Simulation summary

At the hybrid DFT (HSE06) level, BaFeF6 (space group I4/mmm) shows a calculated energy band gap of 1.79 eV.